Calculated properties

Within transition-state theory with Eckart tunneling on ωB97M-V//ωB97X-D3(BJ), the gas-phase reaction HN(CH3)2 + cyclo[NHSiH2NHSiH2] → CH3N(CH3)SiH2NHSiH2NH2 (second reactant: a molecular model of a silazane ring of two Si; surface modeled: silicon nitride) (remark: not checked against measurements; a structure keeps a stray imaginary mode) is found to have a log₁₀ reaction probability per collision (100 °C, high-pressure limit) of -10.5, a log₁₀ reaction probability per collision (200 °C, high-pressure limit) of -9.4, a log₁₀ reaction probability per collision (300 °C, high-pressure limit) of -8.7 and a log₁₀ reaction probability per collision (400 °C, high-pressure limit) of -8.1.
Within r²SCAN with HSE06 band edges, interstitial Ru in zinc-blende AlAs (F-43m) (remark: a lower state may be missing; less sure for a partly filled d or f shell) is found to have a (+2/+1) thermodynamic transition level above the valence band edge of 0.60 eV, a (+2/+1) thermodynamic transition level below the conduction band edge of 1.49 eV, a (+1/0) thermodynamic transition level above the valence band edge of 1.04 eV and a donor ionization energy (+1/0) of 1.05 eV.
Within harmonic transition-state theory on optB88-vdW//rev-vdW-DF2, the reaction cyclo[CH(Si)CHCHCHCH]* → (Cp)* + Si* on Ni-terminated δ-Ni2Si(100) (axes b < a < c) (remark: the same calculation in rev-vdW-DF2 missed its lab check on barriers; the surface itself rearranges) is found to have a log10 of the reverse reaction rate per site in s⁻¹ at unit coverages and 300 °C of 8.7.
Within DD-RSH-CAM + a hydrogenic model with r²SCAN's band mass, substitutional zinc on the indium site in indium(III) phosphide (remark: this method missed its lab check) is found to have an acceptor ionization energy (0/−1) of 0.04 eV and a (0/−1) thermodynamic transition level below the conduction band edge of 1.41 eV. As measured, InP (F-43m) has a defect level above the valence band of 0.0466 eV (for Zn, acceptor) and a defect level above the valence band of 0.046 eV (for Zn, acceptor).
the aqueous conversion of [RuO2(OH)(H2O)2]⁺ (trigonal bipyramidal, singlet) to [RuO(OH)3(H2O)2]⁺ (octahedral, singlet) (balanced by liquid water) was studied in r²SCAN-D4/SMD//B3LYP-D4 with no outer waters (remark: not checked against measurements; a closed shell was kept, though an open one is lower), where its change in standard Gibbs free energy at 25 °C equals 8.1 kJ mol⁻¹.
An O atom (bonded to 2 Ga and 1 Zn; 2.52 Å from the defect) at interstitial H (charge -1; as H on metal; nearest metals Ga at 1.6 Å, Zn at 1.8 Å, Ga at 3.0 Å, Ga at 3.3 Å and Zn at 3.4 Å) in amorphous 1:3:2 indium-gallium-zinc oxide was studied in r2SCAN meta-GGA (remark: such values missed their lab check; a learned potential made the glass; usually not the lowest form at this charge), where its ¹⁷O NMR quadrupolar coupling parameter C_Q equals 4.83 MHz and its electric-field-gradient (EFG) asymmetry η equals 0.72.
Within optB88-vdW//rev-vdW-DF2, CH3C adlayer on the Mo(110) surface (1.12 nm² cell) (remark: a forced packing, past saturation) is found to have an integral formation energy per adsorbate at 11.6 nm⁻², CH4(g)/H2(g) references of 1.87 eV.
H loss from Si2H6* to form SiH3SiH2* and H* on the Si-terminated (111) facet of C54-type TiSi2 already bearing 10.3 Cl adatoms per nm² (1.36 nm² cell) was studied in RPBE//rev-vdW-DF2 (remark: the layer has a lower arrangement that the search missed; the barrier may be too high, as the path starts above the reactants' lowest state; the surface itself rearranges; counts from the reactant's rearranged layer; the top may be too high, as its layer is in a higher form than the reactant's; may include a further rebuilding of the surface), where its transition-state level on the energy profile, with the gas-phase reactant as zero equals 2.57 eV.
Substitutional rhenium on the gallium site in indium gallium zinc oxide (P2/m) (with its cations ordered, net spin 1 μB at charge +3 and 2 μB at charge +2) was studied in DD-r²SCAN (remark: such barriers missed their lab check, and real ones can be far lower), where its Marcus barrier for conduction-band electron capture by the +3 charge state equals 0.53 eV and its Marcus barrier for valence-band hole capture by the +2 charge state equals 0.05 eV.
Within optB88-vdW//r²SCAN+rVV10, the reaction C6H6O3P* + H* → C6H6 + HO3P* at a full inhibitor layer of phenylphosphonic acid (bound by PhPO3H2 + OH* → PC6H6O3* + H2O; 3.6 per nm²) on amorphous Al2O3 film surface with an areal OH density of 7.2/nm² (1.11 nm² cell) (remark: r2SCAN+rVV10 missed its lab check on layers' densities and losses; one patch of a glass that a learned potential made; the slab has a lower form) is found to have a reaction energy to the adsorbed products of -0.23 eV, a reaction energy including product desorption of 0.44 eV and a byproduct desorption energy, E_des of 0.67 eV.
gaseous styrene was studied in binary-encounter-Bethe (BEB) theory on Hartree-Fock orbitals with an ωB97M-V threshold (remark: not checked against measurements), where its ⟨σ_ion v⟩ for Maxwellian electrons at kT_e = 2 eV equals 6.7e-16 m³/s, its ⟨σ_ion v⟩ for Maxwellian electrons at kT_e = 3 eV equals 4.4e-15 m³/s, its ⟨σ_ion v⟩ for Maxwellian electrons at kT_e = 5 eV equals 2.5e-14 m³/s and its ⟨σ_ion v⟩ for Maxwellian electrons at kT_e = 10 eV equals 1.2e-13 m³/s.
Within ωB97M-V/C-PCM//B3LYP-D4, the oxidation by aqueous H2O2 of the Si–Si bond in silicon modeled as a Si(OH)3–SiH3 cluster (3 further explicit waters, etchant at 1 mol/L, multistep oxidation) (remark: this method missed its lab check; in ωB97M-V/SMD it lies below a neighboring minimum, so is no barrier from that side) is found to have a ΔG‡(TS1) vs. separated reactants (Si–O formation + H transfer, 25 °C) of 71.9 kJ mol⁻¹ and a Gibbs free energy of the second transition state (H transfer) relative to the separated reactants at 25 °C of 65.2 kJ mol⁻¹.
Within rev-vdW-DF2//r²SCAN+rVV10, the reaction O-H* + SiH(NMe2)3 → O-Si(NMe2)3* + H2 (SiH(NMe2)3 = tris(dimethylamino)silane) on amorphous SiO2 film surface with an areal OH density of 4.1/nm² (1.45 nm² cell) (remark: not checked against measurements; one patch of a glass that a learned potential made; the slab has a lower form) is found to have a reaction energy to the adsorbed products, relative to the separated reactants of -1.77 eV, a reaction energy to the fully separated products, referenced to the separated reactants of -1.68 eV, an overall reaction energy, separated reactants to separated products (annealed surface) of -1.80 eV and a byproduct desorption energy, E_des of 0.09 eV.
Within harmonic transition-state theory on optB88-vdW//rev-vdW-DF2, the ring cleavage of cyclo[CH2CHCHCHCHCH]* to give CH2CHCHCHCHCH* on the (111) facet of Cu (remark: the same calculation in rev-vdW-DF2 missed its lab check on barriers) is found to have a log10(k1/s⁻¹), forward step, T = 200 °C of -5.7, a log10(k1/s⁻¹), forward step, T = 300 °C of -2.5, a log10(k1/s⁻¹), forward step, T = 400 °C of -0.1 and a log10 of the reverse rate constant in s⁻¹ at 300 °C of 3.7.
Within HSE06 on r²SCAN geometries, an In atom (bonded to 5 O; 3.48 Å from the defect) at interstitial H (charge +1; as a hydroxyl; nearest metals In at 2.6 Å, In at 2.7 Å, In at 2.7 Å, In at 2.8 Å and In at 3.0 Å) in amorphous indium-zinc oxide (5:1 In:Zn) (remark: such values missed their lab check, which had only other elements; a learned potential made the glass) is found to have a ¹¹⁵In nuclear quadrupole coupling constant (C_Q) of 142 MHz.
Within r2SCAN meta-GGA, the Al vacancy on the Al-terminated (111) surface of CsCl-type RhAl (ideal cut, lowest-energy termination) (remark: this method missed its lab check on pure metals' adatoms; this ideal face wouldn't be stable in equilibrium) is found to have a barrier height for migration of 1.44 eV and an activation energy for diffusion (formation + migration), stoichiometric crystal at 300 °C of 2.03 eV.
Cu2Al3 (P-3m1) (r2SCAN structure) was studied in LAK + Boltzmann transport with a constant mean free path (remark: not checked against measurements), where its relative resistivity change in a transverse magnetic field (orbital effect, averaged over three axes, B times mean free path of 100 T nm) equals 0.89 %, its relative resistivity change in a transverse magnetic field (orbital effect, averaged over three axes, B times mean free path of 1000 T nm) equals 27 %, its orbital Δρ/ρ (B ∥ I, three-axis average, Bℓ = 100 T nm) equals 0.48 % and its orbital Δρ/ρ (B ∥ I, three-axis average, Bℓ = 1000 T nm) equals 16 %.
Within harmonic transition-state theory on r²SCAN+rVV10//rev-vdW-DF2, the surface reaction Si2H6* + Cl* → SiH3SiH2* + HCl* on the Si-terminated NiSi2(111) surface (remark: the same calculation in rev-vdW-DF2 missed its lab check on barriers) is found to have a log10 of the forward reaction rate per site in s⁻¹ at unit coverages and 200 °C of -2.4, a log10 of the forward reaction rate per site in s⁻¹ at unit coverages and 300 °C of 0.2, a log10 of the forward reaction rate per site in s⁻¹ at unit coverages and 400 °C of 2.0 and a log10 of the reverse reaction rate per site in s⁻¹ at unit coverages and 300 °C of 4.8.
Within harmonic transition-state theory on rev-vdW-DF2, the reaction Pt(Cp)* → Pt(cyclo[CCHCHCHCH])* + H* on Si-terminated PtSi(011) (axes b < a < c) (remark: this method missed its lab check on barriers; the barrier may be too low, as DFT didn't follow the whole path) is found to have a log10(k1/s⁻¹), forward step, T = 200 °C of 5.8, a log10(k1/s⁻¹), forward step, T = 300 °C of 7.2, a log10(k1/s⁻¹), forward step, T = 400 °C of 8.2 and a log10 of the reverse reaction rate per site in s⁻¹ at unit coverages and 300 °C of 4.2.
an extra Sn atom in amorphous sp²-bonded BN (charge +1, Fermi level at mid-gap, mean over cells' lowest sites) was studied in r²SCAN+rVV10 on r²SCAN geometries (remark: not checked against measurements; the glass is a bond-switching model; the glass settled further in some cells; charge or spin leaves the guest in some cells), where its E_sol (ref. bulk Sn) equals 0.72 eV and its incorporation energy relative to an isolated Sn atom equals -2.67 eV.
gaseous ScCl3(PH3)⁺ (doublet, cation of: trichloro(phosphine)scandium) was studied in ωB97X-D3(BJ), where its ZPE equals 0.870 eV, its lowest harmonic wavenumber ν̃_min equals 35 cm⁻¹ and its highest harmonic vibrational frequency equals 2584 cm⁻¹.
the gas-phase dissociative ionization e⁻ + ZnMe(O2CH) → ZnMe + O2CH⁺ (rearranged) + 2 e⁻ was studied in PBE0-D3(BJ)//ωB97X-D3(BJ) (remark: not checked against measurements), where its thermochemical onset at 0 K equals 12.07 eV.
Within a collision-limit estimate on PBE0-D3(BJ), the gas-phase reaction RhCp(CO)(NCMe) → RhCp(NCMe) + CO (NCMe: acetonitrile) (remark: not checked against measurements) is found to have an upper-limit estimate of log10(k∞ / s⁻¹) at T = 200 °C of -5.8, an upper-limit estimate of log10(k∞ / s⁻¹) at T = 300 °C of -1.5 and an upper-limit estimate of log10(k∞ / s⁻¹) at T = 400 °C of 1.4.
the gas-phase oxidative addition of SiH2Cl2 to CuI to form Cu(SiH2Cl)ClI was studied in PBE0-D3(BJ)//ωB97X-D3(BJ) (remark: the same calculation in ωB97M-V missed its lab check on activation energies), where its enthalpy barrier at 298 K with respect to the free reactants on the triplet potential energy surface equals 183.1 kJ mol⁻¹.
the gas-phase dissociative electron attachment e⁻ + ZrCl4(OMe2) → ZrCl3(OMe2)⁻ + Cl was studied in ωB97M-V//ωB97X-D3(BJ) (remark: not checked against measurements; a ground state's spin is unsure; spin-contaminated), where its thermochemical onset at 0 K equals 3.89 eV.
one Sb atom on free-standing monolayer 1H-MoS2 with one Mo vacancy (at its deepest site) was studied in r²SCAN+rVV10, where its vertical distance from the sheet midplane equals 0.00 angstrom, its QTAIM charge of Sb equals 1.54 e, its Hirshfeld-partitioned spin magnetization on Sb equals 0.03 Bohr magnetons, its total magnetic moment equals 1 Bohr magnetons and its shortest antimony–sulfur distance equals 2.49 angstrom.
An In atom (with a share of the trapped electrons; neighbours O at 2.19, 2.21, 2.22 and 2.33 Å; nearest metal In at 3.25 Å; 2.2 Å from the defect) at an O vacancy (charge 0; the missing O was bonded to 2 In and 1 Ga; nearest metals In at 2.2 Å, In at 2.3 Å, Ga at 2.9 Å, In at 3.0 Å and Zn at 3.4 Å) in amorphous 2:3:1 indium-gallium-zinc oxide was studied in LAK on r²SCAN geometries (remark: such values missed their lab check, which had only other elements; a learned potential made the glass; it may ionize in a larger cell), where its ¹¹⁵In nuclear quadrupole coupling constant (C_Q) equals 102 MHz and its electric-field-gradient (EFG) asymmetry η equals 0.57.
Within r²SCAN+rVV10, Ru(EtCp)2 adsorbed on a free sheet of graphene (coverage 0.77 per nm², intact) is found to have a surface distortion energy of 0.01 eV, an adsorbate deformation energy of 0.02 eV, an adsorbate-slab interaction energy, excluding deformation energies of -0.67 eV and a non-local dispersion part of the adsorption energy of -0.50 eV.
O-deficient, Mn-doped monoclinic HfO2 (P21/c), 3.12% of cation sites holding Mn and 1.56% of O sites empty for charge neutrality (stress-free, one quasi-random Hf31MnO63 cell) was studied in GGA-PBEsol (remark: not checked against measurements), where its mean high-frequency relative permittivity equals 4.95.
gaseous HNSi (name: iminosilylene) was studied in r²SCAN-D4//ωB97X-D3(BJ) (remark: this method's mean absolute error is over its lab check's limit; more diffuse functions might bind the anion more; the ion is at best metastable), where its adiabatic EA equals -0.03 eV.
An aluminum vacancy defect in Mo3Al (Pm-3n) was studied in PBEsol + dilute-defect thermodynamics (remark: the same calculation in r2SCAN missed its lab check on diffusion in compounds), where its E_f^eff (300 °C, stoichiometric) equals 3.14 eV, its E_f^eff (300 °C, 0.2 at.% excess Al) equals 4.15 eV and its E_f^eff (300 °C, 0.2 at.% excess Mo) equals 2.13 eV.
the reaction cyclo[C(CH2CH3)CH2CHCHCHCH]* → PhEt* + H* on Ru(10-11) (PhEt: ethylbenzene) was studied in rev-vdW-DF2 (remark: this method missed its lab check), where its ETS − EIS, with the adsorbed reactant as initial state equals 0.27 eV.